According to DFT-LDA, Y6InGa2P3 in #12 (remark: doubtful: it includes the strain energy of another functional's geometry) has an energy of mixing from Y2InP and Y2GaP in the R-3m structure of 9.479 meV/atom.